DFT results

| Formula | Space group | System | Theory | Result |
|---|---|---|---|---|
| hawleyite (cadmium sulfide) | - | (110) surface plane, slab thickness = 12.6 Å | PET-OMat-S (machine-learned potential) | surface energy γ 0.35 J m-2 |
| NaZnSb (sodium zinc antimonide) | P4/nmm, tetragonal | (100) surface plane, slab thickness = 8.9 Å | DFT-PBE | ⟨dNN⟩ 2.847 Å; z_max − z_min of the slab's atomic positions 6.876 Å; smallest interatomic separation 2.629 Å |